Q: What does WC give for Rh incorporated on the In sublattice (RhIn) in cubic In2Pt (space group Fm-3m) (1 in 16) (remark: doubtful)?
A: The N(E) within ~0.4 eV of EF is 0.366 states/eV per atom.